First-principles data

r2SCAN+rVV10 run on Rb2ThBr2Cl4 (#139) finished: average QTAIM atomic volume of Rb = 30.6 Å3, average QTAIM atomic volume of Th = 19.9 Å3, average QTAIM atomic volume of Br = 39.9 Å3, average QTAIM atomic volume of Cl = 34.6 Å3
r²SCAN run on Sc3TaRh12 (#123) finished: average QTAIM atomic volume of Sc = 9.2 Å3, average QTAIM atomic volume of Ta = 11.9 Å3, average QTAIM atomic volume of Rh = 16.3 Å3
r²SCAN run on FeRu5Al4 (P4/mmm) finished: average QTAIM atomic volume of Fe = 10.0 Å3, average QTAIM atomic volume of Ru = 20.4 Å3, average QTAIM atomic volume of Al = 5.0 Å3
r²SCAN run on Mn2Pd6Sn (#2) finished: average QTAIM atomic volume of Mn = 11.2 Å3, average QTAIM atomic volume of Pd = 16.8 Å3, average QTAIM atomic volume of Sn = 15.7 Å3